hexagonal TiHfN2 (No. 187) by r²SCAN (remark: doubtful) → average Fermi velocity 4.028 10⁵ m/s
B11 AgTi (No. 129), +1.5% equibiaxial strain in (001), other strain components zero by PW91 (remark: doubtful) → average Fermi velocity 2.775 10⁵ m/s
L12 Al3Lu by r²SCAN (remark: doubtful) → average Fermi velocity 8.143 10⁵ m/s
trigonal Al2Mg (No. 164), at the lattice parameters of CdAl2 by LDA → average Fermi velocity 11.68 10⁵ m/s